Computed values

interstitial O near the interface of amorphous HfO2 on monolayer MoS2, 0.1 Å into the monolayer MoS2 from interface 1, bonded to 1 S at charge 0, bonded to 1 H + 1 Hf at charge -2 by r²SCAN+rVV10 (remark: one site in one model; a metastable level in HSE06; the defect moves or rebonds away from this site; the same calculation in HSE06 missed its lab check) -> ε(-1/-2) − E_VBM (monolayer MoS2) 0.71 eV
interstitial hydrogen near the interface between amorphous SiO2 and monolayer MoS2, 0.4 Å into the monolayer MoS2 from interface 2, bonded to 1 O at charge +1, bonded to 1 S at charge -1 by r²SCAN+rVV10 (remark: one site in one model; its depth differs with its charge; the same calculation in HSE06 missed its lab check) -> ε(+1/0) − E_VBM (monolayer MoS2) 1.30 eV
Mo_Al defect near the amorphous Al2O3/1L MoS2 interface, 2.3 Å into the amorphous Al2O3 from interface 1, at a site bonded to 4 O by r²SCAN+rVV10 (remark: one site in one model; one charge is only metastable; the same calculation in HSE06 missed its lab check) -> ε(+1/0) − E_VBM (monolayer MoS2) 2.16 eV